Computed values

amorphous InGaZnO4 of low density (4.75 g/cm³), O atom (bonded to 2 In and 2 Zn; 3.54 Å from the defect) at interstitial H (charge -1; as H on metal; nearest metals Ga at 1.6 Å, In at 2.9 Å, Zn at 2.9 Å, In at 3.1 Å and Zn at 3.1 Å) by HSE06 on r²SCAN geometries (remark: such values missed their lab check; a learned potential made the glass; the structure isn't a minimum in HSE06; usually not the lowest form at this charge; includes a lasting rearrangement of the glass) → quadrupole coupling C_Q of ¹⁷O 2.80 MHz
isolated neutral W–Pt diatomic system, lowest-energy electronic solution found, vs. two non-interacting atoms by scalar-relativistic Hartree-Fock (remark: not checked against measurements) → interaction energy (0.45 Å apart) 7603.3 eV, interaction energy (0.5 Å apart) 5342.3 eV, interaction energy (0.6 Å apart) 2700.4 eV, interaction energy (0.7 Å apart) 1478.5 eV, interaction energy (0.8 Å apart) 845.8 eV, interaction energy (0.9 Å apart) 498.1 eV